MS2 run on cubic magnesia (space group F-43m, #216), (110) face, 11.4 Å thick film finished: electron affinity (EA) = 2.42 eV; vs experiment: MgO (Fm-3m): electron affinity = 1 eV